According to DFT (PBEsol), tetragonal LaFeTi2O6 (space group I-42m) has a formation energy from the elements of -2.74 eV/atom.
According to DFT (PBE), trigonal ZrSi3Ge4 (space group P3m1) has a mean atomic volume of 23.7 Å³ per atom.